Crystal & Symmetry & System & Method & Density of states within about 0.4 eV of the Fermi level [states/eV per atom] \\
\hline
Ni$_2$IrSb$_6$ & P$\bar{3}$1m, No. 162 & Co substitutional on Ni, 1 out of 6 & PBEsol & 0.390 \\
Pt$_3$Ir & Pm$\bar{3}$m, No. 221 & - & r2SCAN+SOC & 1.312 \\